Computed values

Fe3C-type Pd3Si by r²SCAN+rVV10 => ΔE_f -0.6 eV/atom [measured: formation enthalpy -253 kJ/mol (298 K)]
K4Si23 (space group Pm-3n) by r²SCAN => atomisation energy per atom 4.13 eV/atom